{"formula": "Mn substituting for Si at the (112)[1-10] symmetric tilt grain boundary in C11b MoSi2", "case": "substituting for Si on the boundary plane, one solute atom per 0.82 nm²", "xc": "r²SCAN", "remark": "not checked against measurements; the solute relaxes over 1 Å off that site", "ΔE_seg from a substitutional site in bulk MoSi2 (negative = attractive) [eV]": -0.67}
{"formula": "sulfur on Si sites in the tetragonal MoSi2(110) / Ti-terminated TiN(111) coincidence interface", "case": "substituting on the most compressed Si site, one solute atom per 0.71 nm², matched at 4:9 surface cells, rotated by 0.1°, TiN strained by 0.9% and 0.6%", "xc": "r²SCAN", "remark": "not checked against measurements; an idealized interface, with no sites tried inside the TiN", "ΔE_seg from a substitutional site in bulk MoSi2 (negative = attractive) [eV]": -1.23}
{"formula": "Sb substituting for Si at the coincidence interface of tetragonal MoSi2(110) with β-Si3N4(0001)", "case": "on the most loosely packed Si site, 0.53 nm²/solute, 3:1 matched surface cells, rotated 29.9°, Si3N4 strained by 3.1%/2.8%", "xc": "r²SCAN", "remark": "not checked against measurements; an idealized interface, with no sites tried inside the Si3N4", "ΔE_seg from a substitutional site in bulk MoSi2 (negative = attractive) [eV]": -1.32}